Simulation summary

## CH3CNCH2* on NiSi(010) (Ni/Si termination, cell with b < a < c)
rev-vdW-DF2 results
shortest bond from adsorbate C to surface Si: 1.92 Å
shortest bond from adsorbate N to surface Si: 1.82 Å
shortest bond from adsorbate C to surface Ni: 2.25 Å
C-H bond length within the adsorbate: 1.10 Å
longest C-N bond length within the adsorbate: 1.46 Å
C-C bond length within the adsorbate: 1.51 Å

## C2H2 adsorbed on the Si-terminated Mo3Si(110) surface precovered with 17.7 Si atoms/nm², 1.35 nm² cell
rev-vdW-DF2 results
remark: the search may have missed a lower arrangement of the layer
shortest bond from adsorbate C to surface Si: 1.86 Å
C-H bond length within the adsorbate: 1.10 Å
C-C bond length within the adsorbate: 1.35 Å

## CCHCHCCHC adsorbed on Mo/Si-terminated tetragonal MoSi2(110)
rev-vdW-DF2 results
shortest bond from adsorbate C to surface Si: 1.85 Å
shortest bond from adsorbate C to surface Mo: 2.27 Å
longest C-C bond length within the adsorbate: 1.46 Å
C-H bond length within the adsorbate: 1.10 Å